Simulation summary

With r2SCAN+rVV10, we obtain for In₂Ga₄PAs₅ in P3m1 a calculated maximum gap around the Fermi energy of 0.452 eV and a calculated electronic gap between occupied and empty levels of 0.452 eV.
With PBEsol+SOC, we obtain for a gadolinium-for-indium substitution in CdIn₂O₄ in I4₁/amd (on 1 of 8 sublattice sites) a calculated maximum gap around the Fermi energy of 0.802 eV and a calculated electronic gap between occupied and empty levels of 0.802 eV.